HSE06 gives oxygen interstitial in melt-quenched amorphous InGaZnO$_{4}$ (270 K/ps) (at a site where it rests at charge 0 as a peroxide ion, with O bonded to Zn at 2.00 Å, In at 2.09 Å, and O bonded to In at 2.12 Å, Zn at 2.27 Å, Zn at 2.32 Å, Fermi level at the conduction band minimum, against ½O2) (remark: a learned potential made the glass; not checked against measurements, and a related check on crystals missed; one site in one model; includes a lasting rearrangement of the glass) a defect formation energy, q = -2 of -1.77 eV.
r²SCAN+rVV10 predicts that the etch step *Zr + *OH + HI(g) → *Zr-I + H2O(g) (HI turning OH into H2O) on monoclinic ZrO$_{2}$(001) surface bearing 7.5 bridging OH groups per nm² (1.07 nm² slab model) has a Zr-I distance at the transition state (a bond that the reaction forms) of 3.54 Å, a O-H distance at the transition state (a bond that the reaction forms) of 1.65 Å, a scissile I–H bond length in the transition structure of 1.70 Å, an O-Zr distance at the TS (shorter of the two bonds cleaved) of 2.22 Å and a transition-state O-Zr bond length, longer of the two bonds broken of 2.33 Å.
r2SCAN predicts that Ge on Ga's site next to interstitial F in wurtzite GaN [P63mc] (charge 0, Cs symmetry, local vibrational mode: the 2nd highest of 8 found about its light atoms) (remark: further local modes may be missing) has a mode frequency (harmonic) of 800 1/cm.
RPBE at r²SCAN's lattice gives a V$_{La}$-Si$_{Al}$ pair in rhombohedral AlLaO$_{3}$ [#167] (charge -2, C1 symmetry, atom: the defect's Si, with 6 O as neighbours) an Einstein frequency along the stiffest axis (all other atoms fixed) of 481 1/cm.
r2SCAN gives Rh diffusion via vacancies in NbC [#225] (C-site substitutional–vacancy pair, vacancy also on the C site) a Bader charge on Rh at the saddle point of -0.98 e, a local magnetic moment on Rh in the transition state of 0 μ_B, a defect relaxation volume in the saddle-point configuration of 16.7 Å^3, a shortest Rh-C interatomic distance at the saddle point of 2.06 Å and a shortest Rh-Nb interatomic distance at the saddle point of 2.44 Å.
RPBE at r²SCAN's lattice predicts that a H$_{i}$-Zr$_{Y}$ pair in bixbyite Y$_{2}$O$_{3}$ (charge -1, C1 symmetry, local vibrational mode: the 2nd highest of 3) has a mode frequency (harmonic) of 1088 1/cm.
rev-vdW-DF2 predicts that an ordered monolayer of the amine C8H19N (R-NH2 → RNH2*, R = octyl) on bare WC(0001), ending in W (Γ = 4.55 molecules nm⁻², 1/cell) (remark: this kind of calculation missed its lab check; such tilts were far too large) has a cant angle of the chains from the surface normal of 35 °.
PBE0-D3(BJ) on r²SCAN+rVV10 geometries predicts that one Xe atom in hydrogenated amorphous silicon, with 10% H (modelled as H12Si108) (at one cell's bottleneck, in a ring of 11 Si atoms, centred 2.19 Å from the nearest atom of the undisturbed glass, closest contact Xe to Si 2.90 Å) (remark: not checked against measurements; a learned potential made the glass; bonds of the glass change; a lower path may be missing) has an activation energy for permeation, from the gas phase to the top of the easiest path through the glass of 5.73 eV and an energy barrier for diffusion along the easiest path through the glass (highest point minus lowest-energy site) of 5.96 eV.